DFT (r2SCAN) predicts that ordered W$_{0.75}$Mo$_{0.25}$O$_3$ (P4/mmm) has a formation energy from the elements of -2.21 eV atom⁻¹.